- KNaVO3 in #15: r2SCAN+U shifted to the HSE06 gap refractive index along the a axis at 589 nm 1.74, refractive index at 589 nm normal to the ab plane 1.87, refractive index at 589 nm for light polarized along b 1.92
- Sr2Cu5F14 in #15: r2SCAN shifted to the HSE06 gap refractive index at 589 nm normal to the ab plane 1.53, refractive index at 589 nm for light polarized along b 1.57, refractive index along the a axis at 589 nm 1.58
- beta-PrZnPO in R-3m: r2SCAN shifted to the HSE06 gap refractive index at 589 nm (E ⊥ c) 3.05, refractive index at 589 nm for light polarized along c 2.99
- Ge in #136: r2SCAN shifted to the HSE06 gap refractive index at 589 nm (E ⊥ c) 5.18, refractive index at 589 nm for light polarized along c 5.04; vs experimental value: Ge (Fd-3m): refractive index 4.02 (at 400 nm); Ge (amorphous): refractive index 4 (long-wavelength limit)
- BaAl4As2O12 in #87: r2SCAN shifted to the HSE06 gap refractive index at 589 nm (E ⊥ c) 1.79, refractive index at 589 nm for light polarized along c 1.82
- Sr4GeTeI2 in #10: r2SCAN+rVV10 shifted to the HSE06 gap refractive index at 589 nm in a direction 17° from the a axis 2.66, refractive index at 589 nm for light polarized along b 2.52, refractive index (589 nm, 36° from c) 2.81
- CsNa2HgF6 in C2/m: r2SCAN shifted to the HSE06 gap refractive index at 589 nm in a direction 34° from the a axis 1.52, refractive index (589 nm, 17° from c) 1.91, refractive index at 589 nm for light polarized along b 1.95
- (NO2)AsF6 in C2/m: r2SCAN+rVV10 shifted to the HSE06 gap refractive index at 589 nm for light polarized along b 1.41, refractive index (589 nm, 26° from c) 1.42, refractive index at 589 nm in a direction 17° from the a axis 1.69